Computed values

Sm4InS2 [Cmcm, No. 63], U: 9, valence: 3
functional: r²SCAN+U, with Sm³⁺ and U = 9 eV
position of the highest filled 4f level by r2SCAN+U: -8.8 eV
position of the lowest empty 4f level by r2SCAN+U: 1.3 eV